Calculated properties

Task: estimate the CCSD(T) with measured sublimation enthalpies result for the reaction Ru(EtCp)(dmpd)(g) + 10 O3(g) → Ru(s) + 14 CO2(g) + 8 H2(g) + 2 H2O(g) (dmpd: 2,4-dimethylpentadienyl).
Answer: enthalpy of reaction at 298 K -78.53 eV

Q: What does DFT-r2SCAN give for an O atom (bonded to 4 Zn; 2.92 Å from the defect) at interstitial H (charge -1; as a hydroxyl; nearest metals Zn at 2.3 Å, Zn at 2.5 Å, Zn at 2.5 Å, Zn at 2.6 Å and Ga at 2.9 Å) in a-InGaZnO (In:Ga:Zn = 1:1:4) (remark: not checked against measurements; a learned potential made the glass; it may ionize in a larger cell; metals trap two of the electrons, and in HSE06 such forms are almost never as stable as charge +1; includes a lasting rearrangement of the glass; without the cell's charged background, about 0.2 eV higher per unit of positive charge; with the core hole its sign may differ)?
A: The ΔEB(O 1s, initial state) with respect to the pristine-film O average is 0.17 eV and the O 1s BE shift (initial state only, same atom, defective minus pristine) is -0.09 eV.

Task: estimate the r²SCAN+rVV10 result for one N2 molecule in a-SiOₓ (x = 1.75, Si₄₀O₇₀ model) (at one cell's lowest site, centred 3.4 Å from the nearest atom of the undisturbed glass, closest contact N to O 3.31 Å, at rest) (remark: the glass is a bond-switching model).
Answer: highest harmonic frequency of the guest (host atoms fixed) 2490 1/cm, ω_harm of the guest (2nd highest mode, fixed host) 80 1/cm, ω_harm of the guest (3rd highest mode, fixed host) 50 1/cm and 4th highest harmonic eigenfrequency of the guest with the glass immobilised 40 1/cm

Q: What does r²SCAN+rVV10 give for an unsupported 6-cation-layer (001) slab cleaved from ferroelectric o-HfO₂ (Pca21) (polar axis c, 1×2 cell, with 3 × (F⁻ added on the positive face and O replaced by F on the negative face) per 52 Å² cell) (remark: not checked against measurements; includes the effect of the field from its faces' net charge; it may have no barrier to the lower form; only metastable)?
A: The energy relative to the most stable structure found for this film is 9 meV per cation.

Q: What does RPBE on rescaled rev-vdW-DF2 geometries give for one gallium atom incorporated substitutionally on the silicon sublattice of tetragonal MoSi₂ at 4.5 Å below the Mo/Si-terminated (110) surface (remark: the same calculation in rev-vdW-DF2 missed its lab check on pure metals)?
A: The substitutional impurity formation energy (μ_Ga set by gaseous GaH₃ minus 3/2 H₂, μ_Si by bulk solid Si) is -0.48 eV.

Task: estimate the r²SCAN ΔSCF result for a hydroxyl's O at an O vacancy holding two H (charge +2) in amorphous ternary oxide containing indium and gallium in a mole ratio of 1 to 2 (remark: a learned potential made the glass; some sites aren't minima in HSE06; some sites include a lasting rearrangement of the glass).
Answer: O 1s ΔBE spread (1σ over 8 sites) 0.42 eV

Task: estimate the TASK on r²SCAN+rVV10 geometries result for a short-circuited W(110)/ZrO₂(001)/W(110) capacitor with a polar Pca2_1 film (8 cation planes thick, bcc W strained to fit the film, abrupt single-domain model, polarization counted from cubic fluorite, with 1/2 N added for each outermost cation at its top interface, polarized toward the top interface) (remark: the same calculation in HSE06 missed its lab check).
Answer: electron barrier Φe at the interface with negative bound polarization charge 1.84 eV, φBn at the interface where P points from the film into the electrode 1.76 eV, p-type SBH (polarization away from the interface) 3.29 eV and hole SBH at the interface on the head side of the polarization vector 3.37 eV

Task: estimate the DFT-PBEsol result for the band of the rock of GeH3 bonded to Ge (2 modes per cell) at the reacting site before the step GeH3* → GeH* + H2(g) (at two bonded surface atoms (Ge-GeH3 and Ge-H)) on otherwise H-passivated (110) surface of Ge (1.4 nm² cell) (remark: not checked against measurements).
Answer: IR band intensity per simulation cell (electric field along the surface normal) 1.6 km/mol

Task: estimate the rev-vdW-DF2 result for an ordered monolayer of the carboxylic acid C13H26O2 (R-COOH → RCOO* + H*, R = dodecyl, H* on a surface anion) on adsorbate-free GaN(101̄0) (3.04 molecules per nm², 1 per cell) (remark: this kind of calculation missed its lab check; such tilts were far too large).
Answer: polar angle of the tail axis measured from the substrate normal 57 °

Task: estimate the DFT-PBEsol result for the 16-formula-unit anatase TiO₂ supercell with 1 C substituted for Ti (stress-free, space group P1, the ideal anatase cell's axes a ≤ b) (remark: the same calculation in r2SCAN+rVV10 missed its lab check; the cell is polar, so this may be a frozen ferroelectric's response).
Answer: a-axis soft-mode frequency 253 1/cm, b-axis soft-mode frequency 240 1/cm, ω_soft (E ∥ c) 315 1/cm, proportion of the ionic dielectric response along a arising from the soft phonon 0.10, soft-mode fraction of the ionic dielectric constant along b 0.11 and fractional soft-mode contribution to ε_ion along c 0.19

Q: What does DFT-r2SCAN give for a Ga atom (bonded to 4 O; 2.55 Å from the defect) at interstitial H (charge +1; as a hydroxyl; nearest metals Ga at 2.4 Å, In at 2.5 Å, Ga at 2.5 Å, Ga at 2.8 Å and Ga at 3.0 Å) in a-InGaZnO (In:Ga:Zn = 2:3:1) (remark: not checked against measurements; a learned potential made the glass; includes a lasting rearrangement of the glass; without the cell's charged background, about 0.2 eV higher per unit of positive charge; with the core hole its sign may differ)?
A: The ΔEB(Ga 1s, initial state) with respect to the pristine-film Ga average is 0.13 eV and the Ga 1s BE shift (initial state only, same atom, defective minus pristine) is 0.06 eV.

Q: What does transition-state theory on ωB97M-V//r²SCAN+rVV10 give for the ligand transfer F* + ZrCl4 → Cl* + ZrFCl3, which hands Cl to a top Zn atom (originally bonded to 4 F and 1 O) on fluorinated wurtzite ZnO(101̄0) with 11.9 F/nm² (1.34 nm² cell) (remark: r2SCAN+rVV10 missed its lab check on barriers; a higher saddle may lie on the way; other bonds change too; the products lie above the transition state; the surface is metastable, as it has a lower form)?
A: The log10 of the kinetic constant in s⁻¹ for the adsorbed molecule passing over the barrier at 150 °C is 8.8, the log10 of the kinetic constant in s⁻¹ for the adsorbed molecule passing over the barrier at 250 °C is 9.7 and the log10 of the kinetic constant in s⁻¹ for the adsorbed molecule passing over the barrier at 350 °C is 10.3.

Task: estimate the harmonic transition-state theory on RPBE//rev-vdW-DF2 result for the reaction SiH3N(CH3)2* → N(CH3)2* + SiH3* on Si-terminated C54-TiSi2(111) precovered with 3.7 N(CH3)2 per nm² (1.36 nm² cell) (remark: the layer rearranges into a higher form than its reference, and a lower one may exist; the barrier may be far too high, as the top wasn't joined to the reactant; no saddle, as the path falls straight to the products; may be too fast, as any rise to the separated fragments isn't counted).
Answer: log10 γ (reaction probability per gas-phase collision with the surface, no blocking by the layer, 300 °C) -25.6

Q: What does DFT-HSE06 give for an iridium dopant on an aluminum site in w-aluminum nitride (charge -1, spin 3/2, about C3v symmetry, nucleus: Al with 4 N at 1.89 Å, 5.12 Å from the atom with the most spin) (remark: the isotropic part lacks core polarization)?
A: The aluminum-27 A-tensor principal value closest to zero is 2.64 MHz, the ²⁷Al principal hyperfine constant Aii (middle in magnitude) is 2.64 MHz and the principal ²⁷Al hyperfine coupling of largest magnitude is 3.73 MHz.

Task: estimate the DD-r²SCAN result for an yttrium dopant on a zirconium site in m-zirconia (net spin 2 μB at charge +1 and 1 μB at charge 0, in a metastable form at charge 0) (remark: the same atoms are lower as another defect; the host also self-traps holes; such values missed their lab check).
Answer: Franck-Condon photoionization energy for hole release from charge +1 2.16 eV

Q: What does rev-vdW-DF2 give for atomic S on the ferromagnetic Ni(111) surface (2.1 S atoms/nm², most stable site)?
A: The lowest of the three S normal-mode frequencies in a rigid host is 209 1/cm, the S vib. freq. (fixed host, 2nd highest of 3 modes) is 216 1/cm and the ν_max(S) (highest of 3 modes, fixed host) is 349 1/cm.

Task: estimate the r²SCAN + Landauer transport result for Co at the Σ3(111)[11̄0] symmetric tilt CTB of fcc Rh (substituting for Rh, 5.33 solute atoms per nm²) (remark: this method missed its lab check on pure metals' clean boundaries; what a magnetic solute adds depends strongly on the functional; may not be converged).
Answer: spin-up channel area-specific resistance 0.730 fΩ m² and specific resistance of the spin-down channel 0.531 fΩ m²

Q: What does DFT-PBEsol give for a single Sn adatom on bare TiC(100) (unreacted with the surface) (remark: the same calculation in r2SCAN+rVV10 missed its lab check; the program warned about an electronic state)?
A: The adatom adsorption energy vs. free atom, sign chosen so that positive means bound is 3.05 eV.

Task: estimate the rev-vdW-DF2 result for the band of the C-C stretch of CH bonded to two C and Ru (mixed with the bend of CH bonded to two C and Ru; the lower in wavenumber of 2 such; 2 modes per cell) at the reacting site after the step O-H* + Ru(EtCp)2 → O-Ru(EtCp)* + EtCpH on α-Al₂O₃(0001) (hydroxylated, bridging OH: 15.3 nm⁻²) (1.4 nm² cell) (remark: not checked against measurements; the product may have lower forms).
Answer: IR band intensity per simulation cell (electric field along the surface normal) 0.3 km/mol

Q: What does PBEsol ΔSCF on HSE06 geometries give for an O atom (bonded to 3 Ga at 1.91 to 1.95 Å; 0.3 Å from the defect's centre; 1.4 Å into the GaN from the interface at the Ga face (0001) of GaN) at an N vacancy (charge -1; 1.3 Å into the GaN from the interface at the Ga face (0001) of GaN) in a stack of GaN with SiO₂ films on its polar faces (remark: atoms' shifts narrowly missed their lab check; one small model of the interface; atoms move off their sites)?
A: The change in the same atom's O 1s binding energy on introducing the defect is 0.43 eV, the initial-state O 1s binding energy shift relative to the same atom in the defect-free structure is 1.45 eV and the final-state contribution to the O 1s core-level shift relative to the same atom without the defect is -1.02 eV.

Q: What does B3LYP-D4/C-PCM with no outer waters give for [Ag(C₃H₃N₂)₂]⁻ dissolved in water (linear, singlet, ligand bound by 2 ring N; ligand, in any protonation state: pyrazole)?
A: The zero-point vibrational energy (ZPVE) is 312.4 kJ mol⁻¹ and the coordination number of silver is 2.

Q: What does HSE06-D3(BJ)//r²SCAN+rVV10 give for the ligand transfer F* + Zn(CH3)2 → CH3* + ZnF(CH3), which hands CH3 to a top Hf atom (originally bonded to 6 F) on amorphous-state HfF₄ (1.39 nm² cell) (remark: r2SCAN+rVV10 missed its lab check on barriers; one site of one small amorphous model)?
A: The activation barrier relative to the initial state is 0.10 eV, the energy of the TS referenced to the separated reactants is -0.45 eV, the reverse barrier (from the adsorbed state) is 0.18 eV and the overall activation energy with desorption included, taken as the largest climb from any state to a later one is 1.75 eV.

Task: estimate the HISS result for O vacancy with added H near the amorphous ZrO₂/amorphous Al₂O₃ interface (5.2 Å into the amorphous Al2O3 from interface 1) (remark: one site in one model; includes a wider rearrangement of the stack; its depth differs with its charge; the same calculation in HSE06 missed its lab check).
Answer: Fermi level above the amorphous ZrO₂ VBM at which charge states +1 and -1 have equal formation energy 5.00 eV

Q: What does r²SCAN-D4//ωB97X-D3(BJ) give for the gas-phase ligand-exchange reaction SiH₃N(CH₃)₂ + TiCl₄ → SiH₂ClN(CH₃)₂ + TiHCl₃ (remark: not checked against measurements)?
A: The 298 K reaction enthalpy is 71.2 kJ mol⁻¹.

Q: What does DD-r²SCAN give for a pair made of substitutional germanium and substitutional nitrogen in diamond cubic silicon (Fd3̄m, cubic) (net spin 0 μB at charge +1 and 1 μB at charge 0)?
A: The mass-weighted displacement ΔQ between charge states +1 and 0 is 3.92 amu^½ Å and the peak atomic displacement for the +1/0 charge-state pair is 0.46 Å.

Q: What does G0W0@ωB97X-D3(BJ)//ωB97X-D3(BJ) give for gaseous Mo(NtBu)2Br (name: bromobis(tert-butylimido)molybdenum) (remark: not checked against measurements)?
A: The EB of occupied level 13 (numbered from the HOMO, degenerate levels grouped) is 14.1 eV, the EB of occupied level 14 (numbered from the HOMO, degenerate levels grouped) is 15.4 eV, the EB of occupied level 15 (numbered from the HOMO, degenerate levels grouped) is 15.7 eV, the EB of occupied level 16 (numbered from the HOMO, degenerate levels grouped) is 17.9 eV, the EB of occupied level 17 (numbered from the HOMO, degenerate levels grouped) is 22.5 eV and the EB of occupied level 18 (numbered from the HOMO, degenerate levels grouped) is 23.0 eV.

Q: What does DFT-r2SCAN give for an O atom (bonded to 2 Ga and 1 Zn; 1.91 Å from the defect) at interstitial H (charge -1; as a hydroxyl; nearest metals Zn at 2.3 Å, Zn at 2.4 Å, Ga at 2.6 Å, Zn at 2.8 Å and Ga at 3.1 Å) in a-InGaZnO (In:Ga:Zn = 1:2:1) (remark: such values missed their lab check; a learned potential made the glass; metals trap two of the electrons, and in HSE06 such forms are almost never as stable as charge +1)?
A: The ¹⁷O quadrupole coupling constant (C_Q) is -3.97 MHz and the quadrupolar asymmetry parameter ηQ is 0.73.

Task: estimate the ωB97M-V/SMD//B3LYP-D4 result for the HCl-assisted oxidation by H₂O₂ in water of the Ge-Si bond in a GeH(SiH₃)(OH)-SiH₃ cluster representing SiGe (3 further explicit waters, etchant at 1 mol/L, its parts already together, multistep oxidation) (remark: this method missed its lab check).
Answer: Gibbs free energy of the product complex relative to the separated reactants at 25 °C -447.2 kJ mol⁻¹

Q: What does a mean-field microkinetic model on rev-vdW-DF2 (worse than guessing on published processes) give for thermal ALD of RhSi on Si-terminated MnP-type RhSi(011) (axes b < a < c) from Rh(acac)(CO)2, then SiH2I2 (doses: 10 Pa for 2 s then 100 Pa for 10 s, with 5 s purges, acac: acetylacetonate) (remark: this model missed its lab check; growth from the precursor alone may be false; the precursor already loosens a ligand as it lands; the model has no sink for the precursor's carbon, so any that stays limits growth; some by-products' volatility is assumed; no growth of RhSi, with solid SiO2 favoured; that may be false, as this functional puts deposition too far uphill)?
A: The net Rh deposition per ALD cycle at 200 °C is 0.00 atoms/nm², the net Si deposition per ALD cycle at 200 °C is 0.00 atoms/nm², the net Rh deposition per ALD cycle at 300 °C is 0.00 atoms/nm² and the net Si deposition per ALD cycle at 300 °C is 0.00 atoms/nm².

Task: estimate the PBEsol ΔSCF on r²SCAN+rVV10 geometries result for a Zr atom (bonded to 4 Cl, and to O of the surface) of intact adsorbed ZrCl4 on β-Si₃N₄ (0001) facet functionalized with OH at 6.0/nm² and NH at 6.0/nm² (coverage 0.67 per nm²) (remark: not checked against measurements; the surface is metastable, as it has a lower form; a bond of the surface opens; less sure for a transition metal in a compound).
Answer: Zr 3d5/2 CLS relative to Zr coordinated to 4 Cl in an isolated ZrCl₄ molecule -1.30 eV

Q: What does ωB97X-D3(BJ) give for gaseous Ta(CH3O)3Br2?
A: The dipole moment is 2.07 D.

Task: estimate the DFT-PBEsol result for the band of the C-C stretch of CH bonded to two C and Mo (mixed with the bend of CH bonded to two C and two Mo; C-C stretch of CH bonded to two C and two Mo; the 2nd highest in wavenumber of 3 such; one mode per cell) at the reacting site after the step C5H5* → C5H4* + H* (earlier: Cp is adsorbed alone) on Mo(110) with no preadsorbed species (1.1 nm² cell) (remark: the product may have lower forms).
Answer: average bond length for the stretching mode 1.439 Å